When Hf on Co's site in Co (space group Fm-3m) is calculated with PBEsol (remark: the same calculation in RPBE missed its lab check), the one third of the trace of the isotropic elastic dipole tensor, Tr(P)/3 (positive if the defect expands the lattice) is 12.1 eV.
We ran HSE06 on interstitial Li in wurtzite CdS (space group P63mc) (with the pure elements as reservoirs) (remark: a lower state may be missing; not checked against measurements) and found that its defect formation enthalpy with the Fermi energy at midgap is -1.45 eV, its energetically most favorable charge state, Fermi level halfway between VBM and CBM is 1 e and its defect formation energy at the valence band maximum (q = +1) is -2.56 eV.
When S-doped BP (F-43m, 3.12% of P sites substituted, 1.3×10²¹ cm⁻³) (periodic array of neutral dopants, at the undoped r2SCAN lattice, no spin-orbit coupling) is calculated with HSE06 on r2SCAN geometries (remark: not checked against measurements), the Fermi level relative to the conduction band minimum is 0.294 eV.
When the reaction S-S + HCl → S-Cl + H-S of one molecule with one S-S bond in amorphous GeS2 (at one 2.06 Å bond picked for a low transition state, with the attacked S bonded to 1 S and 1 Ge, and the leaving S to 2 S at an angle of 107° to the bond) is calculated with r2SCAN+rVV10 (remark: this method missed its lab check on reaction energies; a learned potential made the glass), the ΔG of reaction at 25 °C, 1 bar per gas is 1.44 eV, the ΔG of reaction at 400 °C, 1 bar per gas is 1.98 eV and the ΔG of reaction at 900 °C, 1 bar per gas is 2.68 eV.
When the step in which adsorbed cyclo[CH2CH2CHCHCH2CHCHCH] gives up H to the Al/Cu-terminated η2-CuAl(001) surface (axes b < c < a), leaving cyclo[CH2CH2CHCHCHCHCHCH]* is calculated with rev-vdW-DF2 (remark: not checked against measurements), the energy of reaction with all species adsorbed separately is -0.08 eV.
We ran r2SCAN+rVV10 on the reaction O-H* + SiMe3(NHSiMe3) → O-SiMe3* + SiMe3(NH2) (first ligand exchange) on hydroxylated monoclinic HfO2(-111), with 2.3 terminal OH and 2.3 bridging OH per nm² (1.31 nm² cell) (remark: a more strongly bound state lies off this path; other bonds change too) and found that its ΔZPE‡ (transition state minus adsorbed state) is 0.00 eV.
When intact adsorbed CoCp(CO)2 on clean GaN(10-10) slab (coverage 1.01 per nm²) is calculated with r2SCAN on r2SCAN+rVV10 geometries, the vacuum level (VL) shift due to the adsorbate, referenced to the adsorbate-free surface is -0.78 eV.
We ran rev-vdW-DF2 on CH3OH on C2H5-precovered Ru(10-15) (5.9 C2H5/nm²) (1.35 nm² cell) (remark: the layer has a lower arrangement that the search missed; the search may have missed a lower arrangement of the layer) and found that its net adsorbate charge (Bader partitioning of the electron density) is -0.03 e, its work function shift upon adsorption is -0.31 eV and its highest unscaled harmonic adsorbate frequency ω_max is 3180 1/cm.
We ran r2SCAN+rVV10//rev-vdW-DF2 on AlI2 adsorbed on Al-terminated D023-ZrAl3(110) (remark: the same calculation in rev-vdW-DF2 missed its lab check; some starts fell apart, so it may be short-lived) and found that its formation energy, ΔE_form, using solid Al, HI gas and H2 gas as references is -3.69 eV.
When SnS-type SnGeSe2 monolayer, GeSe side up and SnSe side down (relaxed from a polar start) is calculated with PBEsol (remark: not checked against measurements), the valence band maximum with respect to the top-surface vacuum level is -4.574 eV and the CB edge position vs. top vacuum level is -3.761 eV.
We ran PBEsol on the band of the S-H stretch of hydrogen-bonded SH2 bonded to Zn (the higher in wavenumber of 2 such; one mode per cell) at the reacting site before the step S-H* + MoO2Cl2 → S-MoO2Cl* + HCl on (110) face of zinc-blende ZnS covered with one H2S per outermost zinc atom, with one in three molecules dissociated into SH and H (1.2 nm² cell) (remark: not checked against measurements; rough, from few k-points) and found that its IR intensity per cell summed over both in-plane directions is 2000 km/mol.
When the transition state in the aqueous cleavage of the Zr-O bond of Zr(OSiH3)2(OH)-OSiH3 (a cluster model of a silicate of Zr) by acid hydrolysis with H3O⁺ (3 further explicit waters, etchant at 1 mol/L, hydrolysis; at this point: Zr-O breaks) is calculated with ωB97M-V/SMD//B3LYP-D4, the Zr-O Wiberg bond order (bond to the leaving group) is 0.07, the partial charge on the central Zr from IAO population analysis is 1.74 e and the IAO charge on the leaving O is -0.88 e.
When a gain peak (mostly the O-H stretch of weakly hydrogen-bonded OH bonded to Si) in the infrared difference spectrum (after less before, reacting groups only, field normal to the surface, 20 cm-1 line width) of the step O-H* + HfCl4 → O-HfCl3* + HCl on α-quartz SiO2(0001) with 9.7 geminal silanols per nm² (1.4 nm² cell) is calculated with r2SCAN+rVV10 (remark: such values missed their lab check in r2SCAN+rVV10; the product may have lower forms), the harmonic frequency ω is 3738 1/cm.
When the combined attack of H3PO4(aq) and H3O⁺(aq) that cleaves the Si–N bond in silicon nitride modeled as the cluster Si(NH2)2F-N(SiH3)2 (3 further explicit waters, etchant at 1 mol/L, its parts already together, associative path) is calculated with ωB97M-V/C-PCM//B3LYP-D4 (remark: this method missed its lab check; probably overstates the barrier, as another protonated group would leave first; ωB97M-V's Si-N barriers are far below those from measured etch rates), the activation free energy at 25 °C (largest rise from the reactants or any earlier minimum) is 38.9 kJ/mol and the decadic logarithm of the Eyring–Polanyi rate per bond in s⁻¹ at 25 °C with the pre-formed etchant complex at 1 mol dm⁻³ is 6.0.
We ran rev-vdW-DF2 on an ordered monolayer of the thiol C10H5F17S (R-SH → RS* + H*, R = 1H,1H,2H,2H-perfluorodecyl, H* on a surface anion) on clean monoclinic ZrO2(001) (2.48 molecules per nm², 2 per cell) (remark: includes a rearrangement of the surface) and found that its N_gauche in the tails is 0 per cell, its average number of bonds to the surface is 1.5 per molecule and its average S–Zr bond length (molecule–surface) is 2.66 angstrom.
When gaseous Hf(OMe)4(NMe3) (name: tetramethoxo(trimethylamine)hafnium) is calculated with binary-encounter-Bethe (BEB) theory on Hartree-Fock orbitals with an ωB97M-V threshold (remark: not checked against measurements), the total electron-impact ionization cross section Q_ion(10 eV) is 0.244 Å², the total electron-impact ionization cross section Q_ion(12 eV) is 1.07 Å², the total electron-impact ionization cross section Q_ion(15 eV) is 3.47 Å², the total electron-impact ionization cross section Q_ion(20 eV) is 9.72 Å², the total electron-impact ionization cross section Q_ion(30 eV) is 20.0 Å² and the total electron-impact ionization cross section Q_ion(50 eV) is 29.2 Å².
When the gas-phase formation of W(CH3CH2O)Br4 and HBr from WBr5 and CH3CH2OH by protonolysis is calculated with ωB97M-V//ωB97X-D3(BJ) (remark: this method missed its lab check on transition metals' reaction enthalpies; strong spin-orbit coupling is left out), the 298 K reaction enthalpy is -59.5 kJ/mol, the molar Gibbs energy change on reaction at 100 °C and a pressure of 1 bar is -52.7 kJ/mol, the molar Gibbs energy change on reaction at 200 °C and a pressure of 1 bar is -50.4 kJ/mol, the molar Gibbs energy change on reaction at 300 °C and a pressure of 1 bar is -48.2 kJ/mol and the molar Gibbs energy change on reaction at 400 °C and a pressure of 1 bar is -46.1 kJ/mol.
We ran LDA on perovskite-type KTaO3 in which niobium replaces 6 of the tantalum atoms in 8 formula units (one quasi-random cell, stress-free, space group Cm, pseudocubic axes a ≤ b ≤ c) (remark: not checked against measurements; one mode may be slightly unstable; includes local shifts around the defects) and found that its mean Ta polar displacement along the a axis is 0.038 angstrom, its mean Ta polar displacement along the b axis is 0.038 angstrom and its average c-axis polar displacement of tantalum atoms is 0.037 angstrom.
We ran RPBE on an additional atom of copper in cubic CoSi2 (space group Fm-3m, #225) (having taken the site of one Co, which it pushed off) (remark: not checked against measurements) and found that its ΔEf relative to the most stable Cu site (Co-rich limit set by E_f = 0 for a native defect) is 0.10 eV, its ΔEf relative to the most stable Cu site (Si-rich limit set by E_f = 0 for a native defect) is 1.01 eV and its E_f − E_f,min for Cu sites at mid-range chemical potentials is 0.55 eV.
We ran r2SCAN+rVV10 on the ligand transfer F* + SiCl(CH3)3 → Cl* + SiF(CH3)3, which hands Cl to a top Ga atom (originally bonded to 5 F) on 5-fold site on the GaF3(01-12) surface (2.01 nm² cell) (remark: this method missed its lab check on barriers; a lower path may exist) and found that its intrinsic barrier from the adsorbed state is 0.60 eV, its transition-state energy relative to the separated reactants is -0.66 eV and its reverse activation barrier relative to the adsorbed products is 0.90 eV.
We ran r²SCAN on the Si-C pair (Si on Mo's site and interstitial C) in Mo (space group Im-3m) (108-site supercell) (remark: not checked against measurements; the interaction reaches far, so further shells and periodic images may matter; only an order of magnitude, with no vibrational entropy) and found that its log₁₀ K_pair at 100 °C (dilute-limit equilibrium ratio of pair concentration to the product of isolated-solute concentrations, all per host atom) is 9.3 and its log₁₀ K_pair at 400 °C (dilute-limit equilibrium ratio of pair concentration to the product of isolated-solute concentrations, all per host atom) is 5.3.
When interstitial He at the 1/2⟨111⟩ edge dislocation in Nb (space group Im-3m) (Burgers vector 1/2⟨111⟩, line along ⟨112⟩, glide plane (110), one defect per 8.0 Å of line) is calculated with PBEsol, the He nearest-neighbour distance at the dislocation core is 2.01 angstrom, the q_Löwdin(He) at the dislocation core is 0.18 e, the separation between the most favourable binding site and the centre of the dislocation core is 1.6 angstrom and the percentage excess in Voronoi volume at its preferred site in the pristine core is 4.8 %.
When the aqueous conversion of [Zn(C3H4N2)3(H2O)3]²⁺ (octahedral, singlet, ligand bound by 3 ring N, protonated at ring N ×3) to [Zn(C3H4N2)3(H2O)]²⁺ (tetrahedral, singlet, ligand bound by 3 ring N, protonated at ring N ×3) (balanced by liquid water; ligand, in any protonation state: imidazole) is calculated with ωB97M-V/SMD//B3LYP-D4 with no outer waters (remark: not checked against measurements), the standard Gibbs energy change (ΔG°, 25 °C) is -15.8 kJ/mol.
We ran r²SCAN on zinc at the aluminum position in cubic AuAl2 (space group Fm-3m, #225) (rich limits set by the pure elements or spontaneous vacancies, ignoring other compounds) (remark: not checked against measurements) and found that its heat of solution of bulk zinc at the Au-rich limit is -0.20 eV and its heat of solution of bulk zinc at the Al-rich limit is 0.53 eV.
We ran HSE06 on r2SCAN+rVV10 geometries on La-substituted polar orthorhombic HfO2 with La on 6.25% of cation sites and 1.56% of the O sites vacant to compensate it ((001) film at +2% biaxial strain, one quasi-random Hf30La2O63 cell, uniform polarization reversal with oxygen crossing the cation planes, through Pbcm) and found that its calculated E_gap (at the transition state) is 4.80 eV.
When the reaction of the SiCN model cluster Si(CH3)(OH)2-NHSiH3 with two molecules of HF in water that breaks the Si–N bond (3 further explicit waters, etchant at 1 mol/L, its parts already together, associative path) is calculated with r2SCAN-D4/SMD//B3LYP-D4 (remark: this method missed its lab check), the Gibbs energy change ΔG for forming the prereaction complex from the separated reactants at 25 °C is 13.7 kJ/mol, the first transition-state free energy referenced to the reactants at infinite separation (silicon–fluorine bond formation, 25 °C) is 37.6 kJ/mol, the free energy of the adduct intermediate relative to the isolated reactants at 25 °C is -2.1 kJ/mol, the free energy of the second transition state (Si–N bond breaking) relative to the isolated reactants at 25 °C is 2.3 kJ/mol and the product-complex free energy at 25 °C, referenced to the free reactants is -50.0 kJ/mol.
When a parallel bilayer of GaSe-type AlS on GaS in AbbA AbbA stacking (sites lettered from the bottom, anions in capitals, strained to a common lattice) is calculated with HSE06-D3(BJ) on r2SCAN+rVV10 geometries (remark: not checked against measurements), the electrostatic potential difference (vacuum above minus vacuum below) is 4.7 mV.
We ran HSE06 on r2SCAN geometries on an In atom (bonded to 5 O; 3.16 Å from the defect) at interstitial H (charge -1; as H on metal; nearest metals Ga at 1.6 Å, Ga at 1.8 Å, Ga at 2.9 Å, Ga at 3.1 Å and In at 3.2 Å) in amorphous In-Ga mixed oxide with a molar In-to-Ga ratio of 1:2 (remark: such values missed their lab check, which had only other elements; a learned potential made the glass; usually not the lowest form at this charge; includes a lasting rearrangement of the glass) and found that its indium-115 quadrupolar coupling C_Q is -238 MHz.
We ran HSE06 on an oxygen–silicon defect pair (O_As–Si_Al) in AlAs (in its lowest form at each charge) (remark: not checked against measurements) and found that its algebraically smallest eigenvalue of Pij, the elastic dipole tensor, in the 0 charge state (positive if the crystal expands) is -19.1 eV, its middle principal value of the elastic dipole tensor Pij at q = 0 (positive = expands the crystal) is -19.1 eV and its largest principal value of the elastic dipole tensor in charge state 0 (positive for lattice expansion) is -0.2 eV.
We ran ωB97X-D3(BJ) on the gas-phase silylation Ir(EtCp)(CO)2 + SiH4 → Ir(SiH3)(CO)2 + EtCpH (EtCpH: 1-ethylcyclopentadiene) and found that its ΔSTS (298 K, 1 bar, singlet, step 2 of 2, vs. separated reactants) is -150.0 J/(mol K) and its ZPE correction to the TS enthalpy relative to the isolated reactants (singlet surface, step 2 of 2) is -0.5 kJ/mol.
We ran PBEsol on a single Co adatom on the Ta_0.75Zr_0.25 top layer of Ta(110) (remark: not checked against measurements; functionals disagree on its spin; the added element's arrangement is assumed) and found that its activation energy for adatom hopping along the easiest direction is 1.086 eV.
We ran r2SCAN-D4/SMD//B3LYP-D4 with 12 explicit outer waters on the aqueous reduction reaction [MoOF(OH)3(H2O)]⁻ + H⁺ + e⁻ ⟶ [MoF(OH)4(H2O)]⁻ (remark: the method's mean absolute error on like measurements is 0.30 V) and found that its standard electrode potential vs SHE is -0.64 V.